DFT results

[r²SCAN+rVV10] ScBiAs2Se4Te2 (#8) (remark: doubtful: it includes the strain energy of another functional's geometry): alloy formation enthalpy from the Cm parent compounds ScAs3Se4Te2 and ScBi3Se4Te2 = -0.202 meV atom⁻¹